When In3Mg2Li in #65 is calculated with r2SCAN, the states at the Fermi level is 0.32 per eV per atom.
We ran r2SCAN+rVV10 on CoCaSi in #129 and found that its states at the Fermi level is 0.48 per eV per atom.
We ran r2SCAN on RhFe6V in #123 and found that its states at the Fermi level is 0.40 per eV per atom.
When AlGa2Pt4Sr in #166 is calculated with r2SCAN, the states at the Fermi level is 0.41 per eV per atom.
We ran r2SCAN on YBa2O4 in #139 and found that its states at the Fermi level is 0.56 per eV per atom.
When Pd2ZrMg2 in #65 is calculated with r2SCAN, the states at the Fermi level is 0.68 per eV per atom.
When CuPt2Pd in #74 is calculated with r2SCAN, the states at the Fermi level is 0.86 per eV per atom.
We ran r2SCAN on Au4CaSb in #216 and found that its states at the Fermi level is 0.40 per eV per atom.
When GaAgCuMg3Y3 in #174 is calculated with r2SCAN, the states at the Fermi level is 0.69 per eV per atom.
When Ir2La3Ge3 in #63 is calculated with r2SCAN, the states at the Fermi level is 0.64 per eV per atom.
We ran r2SCAN on InCo4As3 in #44 and found that its states at the Fermi level is 0.36 per eV per atom.
When Ca2Zn3Ga in Cm is calculated with r2SCAN, the states at the Fermi level is 0.38 per eV per atom.
We ran r2SCAN on ZnTaTi2C in #123 and found that its states at the Fermi level is 0.67 per eV per atom.
We ran r2SCAN on Ag2PtRhBa8 in #10 and found that its states at the Fermi level is 0.47 per eV per atom.
When TiNi9As2 in P4/mmm is calculated with r2SCAN, the states at the Fermi level is 0.60 per eV per atom.
When MgSc8 in #69 is calculated with r2SCAN, the states at the Fermi level is 0.75 per eV per atom.
We ran r2SCAN on Y6GeP2Se3 in C2/m and found that its states at the Fermi level is 0.29 per eV per atom.
When Sr2Au2In in P4/mbm is calculated with r2SCAN, the states at the Fermi level is 0.60 per eV per atom.
When copper germanium selenide in #157 is calculated with r2SCAN, the states at the Fermi level is 0.44 per eV per atom.
When Ru4La7C9 in #12 is calculated with r2SCAN, the states at the Fermi level is 0.41 per eV per atom.
When MnSc2Si3 in #194 is calculated with r2SCAN, the states at the Fermi level is 0.43 per eV per atom.
We ran r2SCAN on RhY3Si3 in #12 and found that its states at the Fermi level is 0.52 per eV per atom.
We ran r2SCAN on Ga4Ag3Mg2 in #12 and found that its states at the Fermi level is 0.27 per eV per atom.
We ran r2SCAN on Sn3Ca2Sr5N2 in #65 and found that its states at the Fermi level is 0.18 per eV per atom.